Calculations on monoclinic W2SeS2Te (Cm, #8) (-1% [001] uniaxial strain) with rVV10 yield a lowest zone-centre optic mode frequency (negative when imaginary) of 19.68 cm^-1.
Calculations on hexagonal Nb2PbC (P63/mmc, #194) with vdW-DF2 yield a lowest zone-centre optic mode frequency (negative when imaginary) of 42.44 cm^-1.
With r²SCAN, we obtain for tetragonal ordered SrSe0.75Te0.25 (I4/mmm, #139) (at the lattice parameters of Ba4Se3Te) a lowest zone-centre optic mode frequency (negative when imaginary) of 56.50 cm^-1, an ε∞ (isotropic average) of 4.597, a polarization-averaged long-wavelength refractive index of 2.144 and a Δn (ne − no) of 0.000.
Calculations on rhombohedral BiCu2Sn4 (R-3m, #166) with SevenNet-0 (machine-learned potential) yield a lowest zone-centre optic mode frequency (negative when imaginary) of 29.48 cm^-1.
With HSE, we obtain for trigonal Li2Nb2Se3S (P3m1, #156) (-1.5% [11-20] uniaxial strain) a lowest zone-centre optic mode frequency (negative when imaginary) of 47.66 cm^-1.
With r²SCAN, we obtain for rhombohedral Ga3AlP2Sb2 (R3m, #160) (-2.4% [11-20] uniaxial strain) a lowest zone-centre optic mode frequency (negative when imaginary) of 42.15 cm^-1.
With LDA+U, we obtain for rhombohedral Cu3VSe3Te (R3m, #160) (at the lattice parameters of Cu3VS3Te) a lowest zone-centre optic mode frequency (negative when imaginary) of 61.10 cm^-1.
Calculations on rhombohedral SrAl2TiO6 (R-3, #148) with rigid-ion Morse (force field) yield a lowest zone-centre optic mode frequency (negative when imaginary) of 110.2 cm^-1.
With PET-MAD-S 1.6 (machine-learned potential), we obtain for In3AlN3Sb (Cm) a lowest zone-centre optic mode frequency (negative when imaginary) of 77.14 cm^-1.
Calculations on RbAgGaF6 (C2) with PET-MAD-S 1.6 (machine-learned potential) yield a lowest zone-centre optic mode frequency (negative when imaginary) of 42.62 cm^-1.
With r²SCAN, we obtain for KAlSiO4 (I-4) a lowest zone-centre optic mode frequency (negative when imaginary) of 77.75 cm^-1, an ε∞ (isotropic average) of 2.260, a polarization-averaged long-wavelength refractive index of 1.503 and a Δn (ne − no) of -0.003. In the lab, KAlSiO4 (kaliophilite) shows a size of the birefringence of 0.005 (single crystal, at 589 nm). In the lab, KAlSiO4 (kalsilite, P63) shows a refractive index of 1.542 (at 589 nm).
With GGA-PBEsol, we obtain for In3AlP4 (R3m) (+1.5% shear strain between [11-20] and [0001]) a lowest zone-centre optic mode frequency (negative when imaginary) of 44.05 cm^-1.
Calculations on tetragonal Ti3Mn2Pd (P4/mmm, #123) (at the lattice parameters of Hf3Mn2Pd) with GGA-PBEsol yield a lowest zone-centre optic mode frequency (negative when imaginary) of 52.80 cm^-1.
Calculations on dry ice (CO2) with LDA yield a lowest zone-centre optic mode frequency (negative when imaginary) of 80.43 cm^-1.
Calculations on tetragonal CoPt2Sn (P4/mmm, #123) with r²SCAN (remark: not the ground state) yield a lowest zone-centre optic mode frequency (negative when imaginary) of 47.77 cm^-1.
Calculations on orthorhombic MgLiVO4 (Cmcm, #63) with HSE yield a lowest zone-centre optic mode frequency (negative when imaginary) of 118.0 cm^-1.